DFT results

PBE0@PBE run on cubic aluminum arsenide, (110) surface, 8.1-Å-thick slab finished: conduction band minimum below the vacuum level = 3.69 eV [measured: AlAs (F-43m): electron affinity 3.5 eV (approximate value)]
DFT (PBEsol) run on ordered SnS₁.₂₅Se₀.₇₅, 2D sheet (remark: doubtful) finished: conduction band minimum below the vacuum level = 5.19 eV
DFT-LDA run on ordered InAs₀.₅Sb₀.₅ (P3m1), (112̄0) surface, 6.7-Å-thick slab finished: conduction band minimum below the vacuum level = 4.39 eV
HSE06@PBE run on AlGaLi₂O₄ (C2/m), (010) surface, 7.1-Å-thick slab finished: conduction band minimum below the vacuum level = 2.75 eV
RPBE run on MgScGaO4 (R3m), (11-20) surface, 6.6 Å film finished: conduction band minimum below the vacuum level = 2.17 eV
DFT-LDA run on ordered W₀.₅Mo₀.₅O₃ (Pm), 2D sheet, 2-layer stack (remark: doubtful) finished: conduction band minimum below the vacuum level = 7.35 eV
DFT-LDA run on In₃P₂Sb (P3m1), (112̄0) surface, 8.7-Å-thick slab finished: conduction band minimum below the vacuum level = 4.31 eV
HSE06@PBE run on zinc-blende GaN (F-43m), (110) surface, 8.0 Å film finished: conduction band minimum below the vacuum level = 4.04 eV [measured: GaN (P63mc): electron affinity 4.1 eV (n-type)]